{"compound": "Ni2RhHf", "space_group": "P4/mmm", "system": "Mn incorporated on the Rh sublattice, 1/8 substitution", "method": "r²SCAN", "remark": "doubtful: two programs disagree under PBEsol", "net spin moment of the cell [μB]": 7.572}
{"compound": "W3Se2Te4", "space_group": "P-6m2", "system": "neutral W vacancy defect (next to 6 Se), supercell size: 36 atoms", "method": "RS-DDH", "remark": "doubtful: the moment doesn't fit the electron count, so bands are partly filled on this k-mesh", "net spin moment of the cell [μB]": 1.5, "largest spin moment on one atom [μB]": 0.166}
{"compound": "LaSc2BiO6", "space_group": "Pmm2", "system": "neutral Sc vacancy, 30-atom cell", "method": "TASK", "net spin moment of the cell [μB]": 0.997, "largest spin moment on one atom [μB]": 0.548}
{"compound": "W2SeTe3", "space_group": "P-3m1", "system": "As incorporated on the Se sublattice, 1/8 substitution", "method": "DD-r²SCANH", "remark": "doubtful", "net spin moment of the cell [μB]": 0.500, "largest spin moment on one atom [μB]": 0.090}
{"compound": "MnZnSiO5", "space_group": "P-1", "system": "Ta incorporated on the Mn sublattice (site 1 of 2), 1/4 substitution", "method": "HSE", "remark": "not the ground state", "net spin moment of the cell [μB]": 10}
{"compound": "Ga7Te10", "space_group": "R32", "system": "Au incorporated on the Ga sublattice (site 1 of 3), 1/14 substitution", "method": "GGA-PBEsol", "remark": "doubtful", "net spin moment of the cell [μB]": 0.154, "largest spin moment on one atom [μB]": 0.014}
{"compound": "Ruddlesden-Popper SnBa2O4", "space_group": "I4/mmm", "system": "Re incorporated on the Sn sublattice, 1/5 substitution", "method": "v2-sregTM", "net spin moment of the cell [μB]": 3.015}
{"compound": "AgCu2AsS4", "space_group": "I-42m", "system": "neutral S-on-As antisite, 40-atom cell", "method": "LDA", "net spin moment of the cell [μB]": 0.917, "largest spin moment on one atom [μB]": 0.121}
{"compound": "Mg3ZnSe4", "space_group": "P-43m", "system": "Sb substituting for Se, 1 in 16", "method": "r²SCAN", "net spin moment of the cell [μB]": 1, "largest spin moment on one atom [μB]": 0.279}
{"compound": "TiCoPdGa", "space_group": "F-43m", "system": "Hg substituting for Ga, 1 in 8", "method": "r²SCAN-L", "remark": "doubtful: the cells may be in different spin or electronic states, so their differences needn't come from the stated change", "net spin moment of the cell [μB]": 13.67}
{"compound": "InMg2PN4", "space_group": "Pmn21", "system": "Hg incorporated on the In sublattice, 1/8 substitution", "method": "TM", "net spin moment of the cell [μB]": 1, "largest spin moment on one atom [μB]": 0.297}
{"compound": "OsYRa2O6", "space_group": "I4/mmm", "system": "neutral Ra vacancy defect, supercell size: 40 atoms", "method": "GAM", "remark": "not the ground state", "net spin moment of the cell [μB]": 10, "largest spin moment on one atom [μB]": 1.656}